First-principles data

[DFT-PBEsol] tetragonal NiCo3Fe4 (I4/mmm, #139), (100)-plane biaxial strain: +2.4%: total magnetic moment per atom = 2.2 μB per atom
[DFT (LDA)] orthorhombic SnHf3O8 (Amm2, #38), (001)-plane biaxial strain: +1.2%: V/N = 11 Å3/atom
[DFT-PBE] rhombohedral InGdN2 (R-3m, #166): V/N = 14 Å3/atom
[DFT-HSE06] monoclinic Sn4Ge9Si3 (Cm, #8), (100)-plane biaxial strain: -3%: calculated band gap E_g = 0.3 eV
[SevenNet-l3i5 (machine-learned potential)] GaAl3AsSb3 (R3m): V/N = 28 Å3/atom
[r2SCAN+D3(BJ)] trigonal Ta2Hf3Se8Te2 (P3m1, #156), at a pressure of 1 GPa: volume strain ε_V = -2.845 %
[MACE-MPA-0 (machine-learned potential)] cubic W2CsO6 (Fd-3m, #227): V/N = 16 Å3/atom
[PBE+D3(BJ)] 1T-TiSe2 (P-3m1), +1% biaxial strain in the (0001) plane (remark: without LO-TO splitting): maximum zone-center phonon frequency (no LO-TO splitting) = 306 cm⁻¹
[DFT-PBE] WSSe, sheet, biaxially strained in plane by +2.4%: calculated E_g^dir = 1.451 eV
[SCAN] AsTaO4 (Cmmm), started as P-1 (remark: doubtful: it includes the strain energy of another functional's geometry): ΔE relative to Cmmm = -0.16 meV per atom
[DFT-r2SCAN] half-Heusler BiMgLi: bulk modulus B_0 = 35 GPa
[GW (G0W0 from PBEsol)] ReO3-type AlF3, (111)-plane biaxial strain: +1.5%: calculated band gap E_g = 12.4 eV [experiment: unstrained AlF3 (R-3c): band gap 11.0 eV (approximate value)]
[DFT-PBEsol] delta′-NbN, (0001)-plane biaxial strain: -1%: unit-cell parameter a = 2.928 Å, lattice parameter c = 5.534 Å, density ρ = 8.641 g/cc, mean distance to the closest neighbouring atom = 2.185 Å, shortest Nb–neighbor distance in the first coordination shell = 2.185 Å, largest Nb–ligand distance in the first coordination shell = 2.185 Å [experiment: unstrained NbN (phase not stated): density 8470 kg/m³; unstrained NbN (δ', P63/mmc): a = 2.97, c = 5.55 Å]
[MACE-MPA-0 (machine-learned potential)] monoclinic ZrHfO4 (Pc, #7), (100)-plane biaxial strain: -1%: strain-induced change in total energy = 2.917 meV per atom, average of the two in-plane principal stresses (tension taken as positive) = -3.935 GPa
[GW (G0W0 from PBE)] zinc-blende AgCl, +2% axial strain in the [110] direction: calculated band gap E_g = 2.8 eV [experiment: unstrained AgCl (Fm-3m): band gap 3.2 eV (298 K)]
[DFT-r2SCAN] HAuO2 (Pnma), at 10 GPa: V/N = 10 Å3/atom